| Compound | Symmetry | Method | ΔH_mix relative to HgCd3Te4 (R3m) and HgMg3Te4 (R3m) [meV per atom] |
|---|---|---|---|
| Cd5MgHg2Te8 | Pm, monoclinic | GGA-PBEsol | 0.825 |